Simulation summary

Calculations on Hg$_{2}$Nb$_{2}$O$_{7}$ in Fd$\bar{3}$m with G0W0@r²SCAN (with r²SCAN's spin-orbit coupling added) yield a computed least direct gap by G0W0 with spin-orbit coupling of 2.34 eV and a computed excess of the least direct gap over the band gap by G0W0 with spin-orbit coupling of 0.56 eV. With r²SCAN, we obtain for Zr$_{2}$Ni$_{4}$Zn$_{3}$ in C2/m a bulk modulus of 152 GPa. Calculations on ordered In$_{0.75}$Al$_{0.25}$As in P$\bar{4}$3m with PBEsol-1/2 yield an excess of the least direct gap over the band gap in PBEsol-1/2 of 0.00 eV. Calculations on Ca$_{3}$TlBi$_{2}$ in Immm with r²SCAN+rVV10 yield a volume of 31.2 Å³ per atom. With r²SCAN, we obtain for Th$_{2}$Mn$_{12}$P$_{7}$ in P$\bar{6}$ a formation energy of -0.72 eV per atom. With DD-RSH-CAM with spin-orbit coupling, we obtain for CaGa$_{2}$P$_{2}$ in P6$_{3}$/mmc a computed band gap of 0.75 eV. Calculations on HfOsSb in F$\bar{4}$3m with RPA on RPBE's orbitals, for r²SCAN's lowest face yield a surface energy by the RPA of 1.60 J/m². With r²SCAN, we obtain for Ni7Cu2 in P-3m1 a mean surface energy of the equilibrium shape of 1.963 J/m², a flatness of the equilibrium shape of 1.21, an elongation of the equilibrium shape of 1, a sphericity of the equilibrium shape of 0.90 and a formation energy of a 5 nm particle of 0.187 eV per atom.